Calculations on the (10-11) face of YAlTeO₆ (space group P312, trigonal) with r²SCAN (remark: may be polar) yield a surface energy of 1.5 J/m2.
With r²SCAN, we obtain for the (11-20) face of Bi₆TeO₁₂ (space group R-3, rhombohedral) a surface energy of 0.3 J/m2.
Calculations on the (0 0 1) face of ScGa₂ (space group Cmcm, orthorhombic) with r2SCAN+rVV10 yield a surface energy of 1.3 J/m2.
Calculations on the (1 0 3) face of RbAgCdTe₂ (space group Pnma, orthorhombic) with r2SCAN+rVV10 yield a surface energy of 0.4 J/m2.
With PBEsol, we obtain for the (0001) face of Cs₇Ag₃ (space group P-3m1, trigonal) a surface energy of 0.1 J/m2.
Calculations on the (2-1-13) face of Ag₆TeO₁₂ (space group R-3, rhombohedral) with r²SCAN (remark: may be polar) yield a surface energy of 0.5 J/m2.
Calculations on the (0 1 0) face of Ti₃SeS₅ (space group Pmn2₁, orthorhombic) with r2SCAN+rVV10 yield a surface energy of 0.3 J/m2.
With r²SCAN, we obtain for the (01-2) surface of Y2Sc2Te2Se3S2 (space group P-1) a surface energy of 0.3 J/m2.
Calculations on the (11-20) face of WO₃ (space group P6, hexagonal) with r²SCAN yield a surface energy of 1.4 J/m2.
Calculations on the (001) surface of CdGa2SnP4 (space group P-42m) with r2SCAN+rVV10 yield a surface energy of 1.1 J/m2.
With r²SCAN, we obtain for the (001) surface of Ga5Si2As5 (space group P-421c) a surface energy of 0.6 J/m2.
Calculations on the (112) surface of DyPtAl (space group Pnma) with r²SCAN yield a surface energy of 1.5 J/m2.
Calculations on the (310) surface of Mg3PN (space group Pm-3m) with r²SCAN yield a surface energy of 1.3 J/m2.
Calculations on the (1 1 1) face of Li₂AgSb (space group F-43m, cubic) with r2SCAN+rVV10 (remark: may be polar) yield a surface energy of 0.7 J/m2.
With r2SCAN+rVV10, we obtain for the (0 1 0) face of AcMgSb₂ (space group Pbcm, orthorhombic) a surface energy of 0.7 J/m2.
Calculations on the (1 1 -2) face of Ta₂W₃Si₁₀ (space group C2/m, monoclinic) with r²SCAN yield a surface energy of 2.4 J/m2.